We ran PBEsol+SOC on a (100)-oriented surface of CoGdSi3 (I4mm) (4.0-Å-thick slab) and found that its magnetic moment is 1.4 μ_B/atom.
We ran HSE06 on a slab cut parallel to the (10-11) plane of Al2Ni2Co (thickness t ≈ 9 Å (ordered-cell indices)) and found that its magnetic moment is 0.5 μ_B/atom.
When the (100) surface of CaNiO3 (I4/mcm) (10.1 Å film) is calculated with GGA-PBEsol (remark: doubtful: the cell isn't fully relaxed), the magnetic moment is 0.1 μ_B/atom.
When Ga2Al4CrTi (P4/mmm) is calculated with GGA-PBEsol, the magnetic moment is 0.2 μ_B/atom.
When the (010) surface of VRuO3 (P-1) (12.7 Å film) is calculated with GGA-PBEsol, the magnetic moment is 0.1 μ_B/atom.
We ran HSE06 on a (110)-oriented surface of AlCoY2 (P4/mmm) (7.2-Å-thick slab) and found that its magnetic moment is 0.2 μ_B/atom.
We ran r²SCAN on a (101)-oriented surface of FeNaP (P4/nmm) (9.8-Å-thick slab) and found that its magnetic moment is 0.7 μ_B/atom.
When the (100) surface of NaNiO2 (Pmmn) (11.2 Å film) is calculated with HSE06, the magnetic moment is 0.4 μ_B/atom.
When a (110)-oriented surface of IrFeTi2 (P4/mmm) (8.4-Å-thick slab) is calculated with r²SCAN (remark: doubtful), the magnetic moment is 0.1 μ_B/atom.
When PdFe6 (C2/m) is calculated with r²SCAN, the magnetic moment is 2.4 μ_B/atom.
We ran r²SCAN on a (110) film of Ru2CoCuAl4 (about 8 Å thick) and found that its magnetic moment is 0.1 μ_B/atom.
When a (100)-oriented surface of FeInCu2Se4 (I-42m) (8.5-Å-thick slab) is calculated with GGA-PBEsol, the magnetic moment is 0.4 μ_B/atom.
When a slab cut parallel to the (101) plane of SmVO4 (samarium orthovanadate) (approximately 9 Å thick) is calculated with HISS, the magnetic moment is 0.8 μ_B/atom.
We ran HSE06+D3(BJ) on a two-dimensional (2D) nanosheet of SnVS4 (C2/m) (2 layers thick) and found that its magnetic moment is 0.2 μ_B/atom.
We ran LDA on FeNb2B2 (P4/mbm) and found that its magnetic moment is 0.3 μ_B/atom.
We ran r²SCAN on a (100)-oriented surface of MnTiO4 (I-4m2) (7.4-Å-thick slab) and found that its magnetic moment is 0.5 μ_B/atom.
When a two-dimensional (2D) nanosheet of CoMnTe2 (P-4m2) (thickness 1 layer) is calculated with HSE06, the magnetic moment is 1.5 μ_B/atom.
When a (110)-oriented surface of Fe3Ti2Zr (P4/mmm) (6.3-Å-thick slab) is calculated with GGA-PBEsol, the magnetic moment is 0.3 μ_B/atom.
We ran GGA-PBEsol on a (11-20)-oriented surface of RhKF6 (R-3) (3.7-Å-thick slab) and found that its magnetic moment is 0.2 μ_B/atom.
When VCrTlI6 (P312) is calculated with HSE06, the magnetic moment is 0.7 μ_B/atom.
We ran r2SCAN+rVV10 on a (010)-oriented surface of Ni3TlO6 (C2/m) (12.7-Å-thick slab) and found that its magnetic moment is 0.1 μ_B/atom.
When the (10-10) surface of NiGaF6 (R-3) (5.6 Å film) is calculated with GGA-PBEsol, the magnetic moment is 0.2 μ_B/atom.
When a (010)-oriented surface of MnBiSe3 (P2_1/m) (5.5-Å-thick slab) is calculated with HSE06, the magnetic moment is 0.7 μ_B/atom.
When a (101)-oriented surface of Ni2Mn3 (P4/mmm) (10.8-Å-thick slab) is calculated with r2SCAN+rVV10, the magnetic moment is 2.8 μ_B/atom.
We ran rMS-RPBEl on a (110)-oriented surface of ZnRhFeTa (F-43m) (10.6-Å-thick slab) and found that its magnetic moment is 0.2 μ_B/atom.
When a (10-10)-oriented surface of Ga2Ni3Mn (P-3m1) (3.5-Å-thick slab) is calculated with r²SCAN, the magnetic moment is 0.8 μ_B/atom.
When rhombohedral neodymium oxide fluoride is calculated with r²SCAN, the magnetic moment is 1.0 μ_B/atom.
When Ni3PdMn2 (P2/m) is calculated with r²SCAN, the magnetic moment is 1.6 μ_B/atom.
When the (110) surface of Pt4Ni (I4/m) (12.9 Å film) is calculated with LDA, the magnetic moment is 0.2 μ_B/atom.
When the (110) surface of CoPtZn2 (Fm-3m) (10.4 Å film) is calculated with r²SCAN, the magnetic moment is 0.4 μ_B/atom.
When FeZnYO6 (P312) is calculated with GGA-PBEsol (remark: doubtful), the magnetic moment is 0.3 μ_B/atom.
When a (001)-oriented surface of oP10-chromium tetraboride (4.2-Å-thick slab) is calculated with BEEF-vdW, the magnetic moment is 0.2 μ_B/atom.